Within r²SCAN, a neutral indium vacancy in orthorhombic Sr₃In₁₁ (#71) (In-rich environment, lattice site 4h, frac. coords 0 0.2 0.5) is found to have a formation energy of 0.30 eV.
Within HSE06, the (101) surface plane of monoclinic In₂Sn₃S₇ (#11) (Sn termination above S, from the bulk band edges) is found to have an ionization potential of 5.94 eV.
Within r2SCAN+rVV10, the (001) surface plane of tetragonal Ag₂InGaTe₄ (#121) (half a layer of Ag termination above 2 Te, from the bulk band edges) is found to have an electron affinity of 4.52 eV.
Within r2SCAN with HSE06 band edges, arsenic incorporated on the selenium sublattice in chalcopyrite CuBSe₂ (defect formation energy minimized over growth conditions) is found to have a formation energy with Fermi level at valence band top (charge 0) of 0.77 eV and a formation energy with Fermi level at valence band top (charge -1) of 1.57 eV.
The (001) surface plane of monoclinic C₂H₃KS₃ (#14) (H termination above S, from the bulk band edges) was studied in HSE06, where its ionization potential equals 5.77 eV.
Within HSE06, the complex formed by indium incorporated on the gallium sublattice and magnesium incorporated on the gallium sublattice in beta-Ga₂O₃ is found to have a net spin moment (charge +1) of 2 μB, a net spin moment (charge 0) of 1 μB and a net spin moment (charge -1) of 0 μB.
The (201̄) surface plane of monoclinic La₂Y₃Pd₂ (#12) (half a layer of La termination above La and, on the other side, half a layer of La termination above Y) was studied in r²SCAN, where its mean surface energy equals 0.95 J/m² and its mean tensile surface stress averaged over directions equals 0.2 N/m.
A silicon vacancy in tetragonal ZnGa₂SiAs₄ (#121) (defect formation energy minimized over growth conditions) was studied in r2SCAN with HSE06 band edges, where its formation energy with Fermi level at valence band top (charge +2) equals 1.54 eV, its formation energy with Fermi level at valence band top (charge +1) equals 2.06 eV, its formation energy with Fermi level at valence band top (charge 0) equals 2.27 eV, its formation energy with Fermi level at valence band top (charge -1) equals 3.66 eV, its formation energy with Fermi level at valence band top (charge -2) equals 4.33 eV and its formation energy with Fermi level at valence band top (charge -3) equals 5.45 eV.
The (001) surface of Na2ZrGe2O7 (P-1) (ending in NaO over GeO2, from the bulk band edges) was studied in HSE06, where its electron affinity equals 2.26 eV.
Within r2SCAN+rVV10, the (0001) surface plane of rhombohedral CaSn₂N₂ (#166) (Sn termination above N) is found to have a cleavage energy of 20.6 meV/Å² and a tensile surface stress averaged over directions of 0.2 N/m.
F on S's site in GaPSeS3 (P1) (site 1a at 0.59 0.66 0.74) was studied in r2SCAN with HSE06 band edges, where its transition level above valence band (+1/0) equals 1.45 eV, its transition level below conduction band (+1/0) equals 1.69 eV, its transition level above valence band (0/-1) equals 1.62 eV and its transition level below conduction band (0/-1) equals 1.51 eV.
Within r²SCAN, the (111) surface plane of thenardite-type Cd₂SiO₄ (Cd termination above O, from the bulk band edges) is found to have an ionization potential of 5.63 eV.